Computed values

HSE06 + one-dimensional multiphonon theory run on 4H-CSi (P63mc, #186), complex formed by a C interstitial and a Sc-for-Si substitution (C_i–Sc_Si), at the k site of Si, total magnetic moment 0 μ_B for q = +1 and 1 μ_B for q = 0 (remark: from an extrapolated curve; other routes probably dominate; such values missed their lab check badly, and real capture can be far faster) finished: σ_n(T = 300 K) for direct multiphonon capture of an electron at a defect of charge +1 = 6.8e-17 cm², σ_n(T = 150 K) for direct multiphonon capture of an electron at a defect of charge +1 = 4.9e-17 cm², σ_n(T = 450 K) for direct multiphonon capture of an electron at a defect of charge +1 = 1.3e-16 cm², C_n (300 K, direct multiphonon capture, defect charge q = +1 before capture) = 1.3e-09 cm³/s, thermal activation energy of σ_n near 300 K, electron capture at q = +1 = 0.03 eV
HSE06 + one-dimensional multiphonon theory run on monoclinic O2Zr (P21/c, #14), Ir-for-Zr substitution (Ir_Zr), overall spin moment 4 μB when the defect charge is +3, 3 μB when it is +2 (remark: the spin is unsure; the host also self-traps holes; the repulsion is overstated; such values missed their lab check badly, and real capture can be far faster) finished: direct NMP hole capture cross section, 300 K, charge state +2 = 7.1e-23 cm², direct NMP hole capture cross section, 450 K, charge state +2 = 1.1e-21 cm², hole capture coefficient C_p at 300 K by direct multiphonon capture, initial charge state +2 = 4.5e-16 cm³/s, thermal activation energy of σ_p near 300 K, hole capture by the defect in charge state +2 = 0.19 eV